Computed values

formula & space group & theory & states at the Fermi level [per eV per atom] \\
\hline
CuTaTe3 & Pnma & r2SCAN+rVV10 & 0.13 \\
Bi3Pt3O11 & Pn-3 & r²SCAN & 0.35 \\
Ba$_{4}$SnTeI$_{2}$ & P2/m & r2SCAN+rVV10 & 0.13 \\
Ti$_{2}$NiZn & P4mm & r²SCAN & 0.65 \\
Ca$_{8}$CuZn$_{2}$ & C2/m & r²SCAN & 0.80 \\
NbFePt$_{6}$ & P4/mmm & r²SCAN & 0.49 \\
CaZr$_{2}$Pd$_{9}$ & P4/mmm & r²SCAN & 0.26 \\
Hf$_{2}$Co$_{2}$PdAl$_{5}$ & P4/mbm & r²SCAN & 0.34 \\
Ni8GaSi2 & C2/m & r²SCAN & 0.64 \\
MgGaAlGe & Pm & r²SCAN & 0.27 \\
Ba2Cu15Zn2 & R-3m & r²SCAN & 0.34 \\
La$_{3}$Ir$_{5}$Al$_{6}$ & Pmmn & r²SCAN & 0.49 \\
SmZn$_{2}$Al$_{2}$ & I4/mmm & r²SCAN & 0.26 \\
Sc$_{6}$Zn$_{2}$CO & Fm$\bar{3}$m & r²SCAN & 0.24 \\
V$_{2}$Mn$_{4}$Ga$_{3}$ & P$\bar{3}$m1 & r²SCAN & 0.47 \\
La$_{2}$Pt$_{4}$AuSn$_{3}$ & P$\bar{4}$m2 & r²SCAN & 0.49 \\
Ti$_{2}$VPt & P4$_{2}$/mmc & r²SCAN & 0.93 \\
Sr$_{4}$Rh & Fdd2 & r²SCAN & 0.62 \\
BaCu5In & I-4m2 & r²SCAN & 0.32 \\
Ba$_{2}$ZnIn$_{7}$ & P$\bar{4}$m2 & r²SCAN & 0.31 \\
Mn$_{2}$Ni$_{3}$Al & P$\bar{3}$m1 & r²SCAN & 0.72 \\
Sc3HfCo8 & R3m & r²SCAN & 0.96 \\
Ti$_{3}$Pd$_{2}$Al$_{3}$ & Immm & r²SCAN & 0.52 \\
Y$_{5}$Pd$_{4}$Si$_{6}$ & Immm & r²SCAN & 0.25 \\
ordered BaSb$_{0.5}$As$_{0.5}$ & Cm & r2SCAN+rVV10 & 0.024 \\
SrPd$_{4}$Ga$_{8}$ & I4/mmm & r²SCAN & 0.32 \\
Hf$_{3}$Ga$_{2}$Sb & Pbcm & r²SCAN & 0.46 \\
ZrTi$_{2}$Ta & P4/mmm & r²SCAN & 0.90 \\
Ag$_{2}$InF$_{6}$ & P4$_{2}$/mnm & r²SCAN & 0.32 \\
Hf$_{2}$CoNi & P4/mmm & r²SCAN & 0.71 \\
PdSnSe2 & Pmn21 & r²SCAN & 0.23 \\
TiAg$_{9}$ & C2/m & r²SCAN & 0.40 \\